First-principles data

Task: estimate the r²SCAN ΔSCF on r²SCAN+rVV10 geometries result for a C atom (in C10H9Ni; bonded to H and 2 C, and to 2 Mo of the surface) of reacted NiCp2 (split into C10H9Ni (on Mo) and H (on Mo)) on pristine Mo(110) (areal coverage of 0.89 per square nanometer) (remark: its lab check passed, but had no case like this; other products may be lower).
Answer: C 1s BE (vs. E_F, one-point calibration to experiment) 283.95 eV

Q: What does r2SCAN give for HfO₂:La (Pca2₁, 6.25% cation-site substitution, 1.56% of O sites vacant for charge balance) (uniform cation-plane-crossing switching path through Pbcm (oxygen crosses), (001) film, ε_biax = -3%, one quasirandom Hf₃₀La₂O₆₃ cell) (remark: the same calculation in r2SCAN+rVV10 missed its lab check; real films switch at far lower fields)?
A: The intrinsic E_c from the steepest slope of the path (forward) is 20.6 MV/cm and the intrinsic E_c from the steepest slope of the path (backward) is 20.5 MV/cm.

Q: What does PBE0-D3(BJ) on r²SCAN+rVV10 geometries give for the reaction Si-Si + H2 → Si-H + H-Si of one molecule with one Si-Si bond in x = 1.5 composition of a-SiOₓ modeled by Si₄₄O₆₆ (breaking one 2.36 Å bond picked to give a low-energy transition state, where the target Si bonds to 2 O and 2 Si and the outgoing Si to 2 O and 2 Si, making angles of 97°, 115° and 117° with the bond being broken) (remark: barely checked against measurements; the glass is a bond-switching model; other bonds change too; probably about 0.2 eV too low, to judge by coupled cluster on molecules; the highest of 2 saddles)?
A: The TS energy (relative to the isolated molecule and bare glass) is 1.76 eV and the E_a (from the molecule's lowest state next to the bond) is 1.49 eV.

Task: estimate the PBEsol result for W substituting for Ni at the Σ9 (221)[1-10] symmetric tilt grain boundary in CsCl-type NiAl (one solute atom per 0.74 nm²) (remark: not checked against measurements; the cut leaves faces that lie above the crystal's plain ones).
Answer: change in Griffith work of interfacial separation per solute atom (Rice-Wang, negative if embrittling), solute at the energetically preferred site on either fracture surface 0.11 eV

Task: estimate the DD-PBE0 on HSE06 geometries result for a Sc–vacancy defect pair (Sc_Zr–Vac_O) in monoclinic ZrO₂ (charge +2, spin 1/2, on the O site with 3 Zr at a mean 2.09 Å, about C1 symmetry, nucleus: Zr with 6 O at 2.03 to 2.26 Å, 3.61 Å from the atom with the most spin) (remark: the isotropic part lacks core polarization).
Answer: b(⁹¹Zr) (axial hf coupling, A∥ = a + 2b) -0.31 MHz

Task: estimate the binary-encounter-Bethe (BEB) theory on G0W0 levels//ωB97X-D3(BJ) result for gaseous MoO2(NMe2)2 (name: bis(dimethylamido)dioxomolybdenum) (remark: not checked against measurements).
Answer: total electron impact ionisation cross-section at 10 eV 0.275 Å², total electron impact ionisation cross-section at 12 eV 1.02 Å², total electron impact ionisation cross-section at 15 eV 3.21 Å², total electron impact ionisation cross-section at 20 eV 8.43 Å², total electron impact ionisation cross-section at 30 eV 16.2 Å² and total electron impact ionisation cross-section at 50 eV 22.9 Å²

Q: What does HSE06 give for an Al vacancy near the interface of a SiO₂ layer on the polar faces of Al₀.₂₅Ga₀.₇₅N (1.4-Å depth in Al₀.₂₅Ga₀.₇₅N relative to interface 2, (0001̄) (N-polar) Al₀.₂₅Ga₀.₇₅N face adjoining SiO₂, bonded to 4 N atoms) (remark: one site in one model; one charge is only metastable; the defect moves or rebonds away from this site; includes a wider rearrangement of the stack; this method missed its lab check)?
A: The vertical trap level above E_V of Al₀.₂₅Ga₀.₇₅N, charge state +4 → +3 is 0.55 eV, the energy gained by relaxing the defect in charge state +3 from the geometry of charge state +4 is 0.84 eV and the ΔQ (+4/+3) is 1.9 amu^½ Å.

Task: estimate the PBEsol (partly with r²SCAN force constants) + T-matrix and Boltzmann transport result for B at the In position (B_In) in ZnInGaO₄ (R3m, No. 160) (ordered structural model, 1×10²⁰ neutral defects per cm³, boron displaced from the lattice site on relaxation, like an interstitial with an adjacent vacancy) (remark: the same calculation in r2SCAN missed its lab check; the real, disordered material conducts heat much less well).
Answer: average inverse phonon lifetime due to defects at 1.5 THz 15 ns⁻¹

Task: estimate the rev-vdW-DF2//r²SCAN+rVV10 result for the reaction SiH2(g) + CH3* → CH2(SiH3)* (insertion in a surface bond) at a surface Si atom on otherwise H-covered 4H-SiC(11-20) (a neighbouring C bears H, 1.07 nm² cell) (remark: not checked against measurements).
Answer: forward barrier from the adsorbed state 0.67 eV, transition-state energy relative to the separated reactants 0.24 eV and activation barrier for the reverse reaction 2.75 eV

Task: estimate the HISS result for an O vacancy holding one H in amorphous In-Sb oxide (In:Sb = 5:1) (remark: a learned potential made the glass; not checked against measurements; leaves out levels buried in the valence band; some of its traps are shallow in r2SCAN, and may ionise in a larger cell).
Answer: scatter (standard deviation) over sites of the occupied Kohn-Sham defect level, q = -1 0.33 eV

Task: estimate the RPBE on rescaled r²SCAN geometries result for brittle cleavage along a (100) sheet of Si solutes occupying Ti lattice sites in TiN (Fm3̄m, No. 225) (Si coverage 2.79 nm⁻², i.e. 1 per 4 surface primitive cells, neutral supercell, 2.12 Å interplanar spacing at the cut, both fracture faces terminated by Ti and N) (remark: not checked against measurements).
Answer: segregation energy per Si atom from the bulk to the relaxed fracture surface (negative for an embrittler) 0.13 eV, relative change in relaxed work of separation with respect to the pure crystal 2.7 % and relaxed cleavage energy (sum over both faces) 2.10 J/m2

Task: estimate the r²SCAN+rVV10 result for anion-substituted wurtzite Al₀.₇₅Sc₀.₂₅N with 2.08 C and 2.08 O atoms per 100 anion sites (stress-free, one Al₃₆Sc₁₂CN₄₆O SQS, homogeneous ferroelectric reversal along the path through the layered-hexagonal nonpolar reference) (remark: this method missed its lab check; real films switch at far lower fields).
Answer: intrinsic E_c from the steepest slope of the path (forward) 16.2 MV/cm and intrinsic E_c from the steepest slope of the path (backward) 15.8 MV/cm

Task: estimate the rev-vdW-DF2//r²SCAN+rVV10 result for the reaction SiCl3* → SiCl2* + Cl* (further dissociation; following Si2Cl6 → SiCl3* + SiCl3*; the grafted Si is bonded to one Si of the surface; SiCl3 = trichlorosilyl) on clean Si(100)-p(2×2) with buckled dimers (1.18 nm² surface cell) (remark: not checked against measurements; the path was followed in a higher electronic state).
Answer: activation energy E_a 0.71 eV and activation energy of the reverse reaction 1.14 eV

Q: What does harmonic transition-state theory on r²SCAN+rVV10//rev-vdW-DF2 give for the reaction Ta(CH3)(NH)Cl* → Ta(NH)Cl* + CH3* on N-terminated ε-TaN(10-11) (remark: the same calculation in rev-vdW-DF2 missed its lab check on barriers)?
A: The lg(k_fwd/s⁻¹) at 200 °C is 3.4, the lg(k_fwd/s⁻¹) at 300 °C is 5.1, the lg(k_fwd/s⁻¹) at 400 °C is 6.4 and the log10 of the reverse rate coefficient in s⁻¹ per surface site at 300 °C, for unit coverages of the reacting species is 6.8.

Q: What does PBEsol on HSE06 geometries give for a N–Zn defect pair (N_O–Zn_In) in cubic In₂O₃ (charge +3, spin 1/2, on the In site with 6 O at a mean 2.19 Å, about C1 symmetry, nucleus: In with 6 O at 2.11 to 2.36 Å, 3.43 Å from the atom with the most spin)?
A: The indium-115 quadrupole coupling constant eQV_zz/h is 246 MHz and the integrated spin magnetization in the atom's Voronoi volume is 0.007 electrons.

Task: estimate the RPBE//rev-vdW-DF2 result for Rh–acac bond scission in Rh(acac)(CO)₂* yielding Rh(CO)₂* + acac* on Rh(111) precovered by 15.9 Zn per nm² (1.57 nm² cell, acac: acetylacetonate) (remark: the saddle is mainly another motion than the bond's breaking).
Answer: apparent activation barrier, referenced to the gas-phase reactant 1.06 eV

Task: estimate the ωB97X-D3(BJ) result for gaseous SbMe2(NHtBu)⁻ (doublet, anion of: (tert-butylamido)dimethylantimony) (remark: the ion is at best metastable).
Answer: ZPE 5.653 eV

Task: estimate the DD-PBE0 on HSE06 geometries result for Y on Zr's site next to Y on Zr's site in ZrSiO4 (I41/amd) (charge -1, spin 1/2, about Cs symmetry, nucleus: Zr with 8 O at 2.12 to 2.30 Å, 4.1 Å from the atom with the most spin) (remark: the isotropic part is numerically unsure by about 3 MHz; the isotropic part lacks core polarization).
Answer: isotropic hyperfine parameter a for zirconium-91 1.47 MHz

Q: What does r²SCAN+rVV10 on rev-vdW-DF2 geometries give for an ordered monolayer of the thiol C6H6S (R-SH → RS* + ½ H2, R = phenyl) on pristine Pd(111) (remark: this kind of calculation missed its lab check; r2SCAN+rVV10's magnetism here may be an artefact)?
A: The grafting density σ with minimum energy per molecule (σ = 3.81, 4.36 or 5.09) is 3.81 molecules/nm².

Task: estimate the harmonic transition-state theory on optB88-vdW//rev-vdW-DF2 result for the reaction CH3CH(CH2)CH3* → CH3C(CH2)CH3* + H* on Al-terminated Ni2Al3(10-11) (remark: the same calculation in rev-vdW-DF2 missed its lab check on barriers; the barrier may be too low, as DFT didn't follow the whole path).
Answer: lg(k_fwd/s⁻¹) at 200 °C 4.8, lg(k_fwd/s⁻¹) at 300 °C 6.2, lg(k_fwd/s⁻¹) at 400 °C 7.3 and log10 of the reverse rate coefficient in s⁻¹ per surface site at 300 °C, for unit coverages of the reacting species 3.7

Task: estimate the PBE0-D3(BJ) on r²SCAN+rVV10 geometries result for one H2O molecule in Y₂Si₂O₇ (amorphous) (lowest-energy interstitial site of one cell, centre 2.37 Å from the nearest pristine host atom, shortest contact with the host H···O 1.75 Å) (remark: not checked against measurements; a learned potential made the glass; for the intact gas, which may also react with the glass).
Answer: gas insertion energy E_ins (w.r.t. the free gas, negative for binding) -1.09 eV

Task: estimate the PBEsol result for the band of the Si-N stretch of NH2 bonded to Si (2 modes per cell) at the reacting site before the step N-HfCl(NH2)2* + NH3 → N-Hf(NH2)3* + HCl (earlier: HfCl4 binds at N-H and loses Cl as HCl, then NH3 replaces the grafted group's Cl with NH2, releasing HCl (twice)) on β-phase Si₃N₄ (0001) surface with areal densities of 6.0 NH₂/nm² and 6.0 NH/nm² (cell area 1.5 nm²) (remark: not checked against measurements; less sure, as it couples to atoms that were held; rough, from few k-points).
Answer: in-plane IR intensity per cell (x + y) 71 km/mol

Task: estimate the r2SCAN result for N on O's site in θ-Al2O3 (C2/m) (on the O site with 4 Al neighbours at a mean 1.93 Å, net spin 1 μB at charge 0 and 0 μB at charge -1, in a metastable form at charge 0) (remark: such barriers missed their lab check, and real ones can be far lower).
Answer: classical e⁻ capture barrier (CCD curve crossing, q_initial = 0) 1.24 eV

Q: What does harmonic transition-state theory on r²SCAN+rVV10//rev-vdW-DF2 give for AlHI(ads) → AlI(ads) + H(ads) on Al-terminated γ-TiAl(110) (remark: the same calculation in rev-vdW-DF2 missed its lab check on barriers; no saddle, as the path falls straight to the products; the slab's lower magnetic state isn't used)?
A: The lg(k_fwd/s⁻¹) at 200 °C is 10.8, the lg(k_fwd/s⁻¹) at 300 °C is 11.1, the lg(k_fwd/s⁻¹) at 400 °C is 11.3 and the log10 of the reverse rate coefficient in s⁻¹ per surface site at 300 °C, for unit coverages of the reacting species is 6.1.